Computed values

Cr9Si2O15(CH3)2(BO3) (#2) by r2SCAN+U+rVV10 -> compression modulus 34 GPa